Relaxed structures from a DFT study of the aqueous cleavage of the Ge-N bond of GeF3-NHGe(OH)3 (a cluster model of the oxidised surface of a nitride of Ge) by acid hydrolysis with H3O⁺; 3 further explicit waters

They can include metastable forms and fragments. Learned potentials proposed many of the starting structures.

The reactants' complex (3 F, 2 Ge, 13 H, 1 N and 7 O atoms, charge +1, singlet), relaxed in B3LYP-D4 in a continuum of water:
26
pbc="F F F"
O -3.293 -1.133 0.573
Ge -1.752 -0.566 -0.092
O -1.186 -1.553 -1.461
O -1.839 1.109 -0.692
N -0.536 -0.61 1.266
Ge -0.461 0.383 2.734
F 0.523 -0.325 3.98
F -2.013 0.693 3.449
F 0.227 1.987 2.583
O 2.284 -1.212 0.758
O 0.941 -0.638 -2.918
O 0.517 2.473 -0.332
O 2.136 0.655 -1.079
H -4.027 -1.072 -0.062
H -1.238 -2.511 -1.303
H -2.459 1.249 -1.427
H 0.403 -0.951 0.999
H 2.607 -2.055 0.402
H 2.83 -1.036 1.542
H 2.243 -0.028 -0.343
H 0.137 -0.994 -2.468
H 0.614 -0.085 -3.645
H -0.371 2.075 -0.5
H 0.557 2.58 0.634
H 1.661 0.167 -1.857
H 1.496 1.399 -0.744

The products' complex (3 F, 2 Ge, 13 H, 1 N and 7 O atoms, charge +1, singlet), relaxed in B3LYP-D4 in a continuum of water:
26
pbc="F F F"
O 0.674 1.543 -0.238
Ge 2.085 0.531 0.08
O 2.885 0.983 1.578
O 3.063 0.452 -1.381
N 1.399 -1.213 0.496
Ge -1.909 -0.379 -2.069
F -0.694 -1.522 -1.296
F -2.319 -1.673 -3.21
F -3.156 0.695 -2.865
O -1.339 0.891 1.329
O -2.759 -0.292 -0.476
O -0.564 0.748 -2.461
O -0.171 -0.833 2.882
H 0.248 1.322 -1.119
H 3.331 1.846 1.533
H 3.895 -0.038 -1.261
H -0.94 0.216 1.979
H -1.939 0.389 0.67
H 2.129 -1.936 0.484
H -3.596 0.197 -0.563
H -0.568 1.239 0.774
H 0.663 -1.462 -0.198
H 0.946 -1.206 1.435
H -0.888 1.497 -2.988
H 0.249 -0.438 3.664
H -0.724 -1.557 3.219

An intermediate (3 F, 2 Ge, 13 H, 1 N and 7 O atoms, charge +1, singlet), relaxed in B3LYP-D4 in a continuum of water:
26
pbc="F F F"
O -1.826 1.916 -0.453
Ge -0.999 0.683 -1.386
O -1.937 0.286 -2.825
O 0.562 1.138 -2.095
N -0.783 -0.913 -0.338
Ge 0.595 -0.972 1.118
F 1.11 0.7 0.617
F -0.055 -2.571 1.63
F 1.844 -1.004 2.407
O -0.722 -0.139 2.317
O 1.839 -1.826 -0.093
O 2.055 -1.15 -2.491
O -0.921 2.425 2.101
H -1.447 2.108 0.44
H -2.862 0.06 -2.63
H 1.171 1.448 -1.4
H -1.691 -1.131 0.096
H -0.703 -0.447 3.239
H -0.603 -1.692 -0.987
H -0.767 0.878 2.316
H 2.732 -1.93 0.282
H 1.934 -1.541 -1.107
H 1.518 -0.325 -2.552
H 1.622 -1.792 -3.076
H -1.57 2.867 2.673
H -0.095 2.927 2.199

An intermediate (3 F, 2 Ge, 13 H, 1 N and 7 O atoms, charge +1, singlet), relaxed in B3LYP-D4 in a continuum of water:
26
pbc="F F F"
O 2.484 -0.077 -0.8
Ge 1.052 -1.005 -1.176
O 1.445 -1.642 -2.78
O 0.686 -2.347 -0.054
N -0.543 0.03 -1.28
Ge -1.222 1.03 0.347
F 0.101 0.201 1.283
F -2.321 1.971 -0.742
F -1.73 1.989 1.788
O -1.679 -2.598 0.99
O 0.15 2.417 -0.094
O 2.463 1.984 1.026
O -2.471 -0.326 0.65
H 2.422 0.582 -0.068
H 0.788 -2.277 -3.112
H 1.145 -3.171 -0.294
H -1.299 -0.591 -1.602
H -1.599 -2.802 1.938
H -0.417 0.717 -2.035
H -0.741 -2.576 0.608
H -0.155 3.337 -0.021
H 1.029 2.336 0.396
H 2.457 1.811 1.982
H 3.174 2.629 0.877
H -3.149 -0.071 1.297
H -2.069 -1.552 0.876

An intermediate (3 F, 2 Ge, 13 H, 1 N and 7 O atoms, charge +1, singlet), relaxed in B3LYP-D4 in a continuum of water:
26
pbc="F F F"
O -1.2 -1.233 -1.669
Ge -0.174 -1.804 -0.359
O 1.497 -1.732 -0.941
O -0.515 -3.476 0.085
N -0.38 -0.673 1.171
Ge -1.986 0.535 1.355
F -2.98 -0.917 1.553
F -3.429 1.586 1.584
F -1.23 1.208 2.807
O 1.847 0.466 -2.571
O 1.953 1.09 1.315
O 0.819 1.988 -0.84
O -1.645 1.195 -0.286
H -1.479 -0.307 -1.509
H 2.167 -1.979 -0.281
H -1.429 -3.612 0.39
H -0.365 -1.278 2.004
H 0.47 -0.078 1.248
H 1.306 0.343 -3.368
H 1.811 -0.394 -2.091
H 2.043 1.692 2.071
H 2.834 0.705 1.178
H 1.205 1.388 -1.604
H 1.31 1.716 0.006
H -0.139 1.723 -0.689
H -2.311 1.85 -0.561

An intermediate (3 F, 2 Ge, 13 H, 1 N and 7 O atoms, charge +1, singlet), relaxed in B3LYP-D4 in a continuum of water:
26
pbc="F F F"
O -0.032 -1.319 -3.537
Ge 0.004 -0.557 -1.935
O 1.356 -1.218 -0.955
O 0.634 1.092 -2.185
N -1.623 -0.716 -1.154
Ge -2.42 -0.059 0.336
F -2.603 -1.059 1.79
F -4.088 -0.54 -0.188
F -2.932 1.636 0.427
O 1.022 2.196 0.236
O 2.49 0.167 0.88
O -0.792 0.57 1.236
O 0.923 -0.868 2.706
H -0.572 -2.126 -3.565
H 1.174 -2.107 -0.606
H 0.093 1.606 -2.808
H -2.316 -1.104 -1.798
H 0.919 2.017 -0.733
H 2.064 1.075 0.719
H 1.123 3.152 0.362
H 2.027 -0.212 1.693
H 2.121 -0.403 0.112
H -0.198 1.281 0.854
H -0.234 -0.06 1.768
H 0.957 -0.606 3.641
H 0.903 -1.84 2.704

An intermediate (3 F, 2 Ge, 13 H, 1 N and 7 O atoms, charge +1, singlet), relaxed in B3LYP-D4 in a continuum of water:
26
pbc="F F F"
O 0.481 2.201 -0.592
Ge 0.939 0.808 -1.577
O 1.925 1.347 -2.93
O -0.442 -0.153 -2.024
N 2.115 -0.319 -0.499
Ge 1.518 -1.035 1.207
F 2.663 -1.854 2.264
F 1.114 -2.596 0.405
F 1.905 0.544 1.983
O -1.213 1.48 1.439
O -0.229 -0.843 1.708
O -2.058 -2.14 0.668
O -2.656 0.198 -0.554
H 1.219 2.803 -0.391
H 2.175 0.631 -3.541
H -1.27 0.023 -1.491
H -0.587 1.918 0.814
H -1.332 2.077 2.194
H 2.972 0.229 -0.329
H -0.601 0.125 1.707
H -0.973 -1.478 1.255
H 2.396 -1.112 -1.096
H -1.744 -2.805 0.034
H -2.448 -1.41 0.124
H -3.461 0.56 -0.956
H -2.408 0.801 0.181
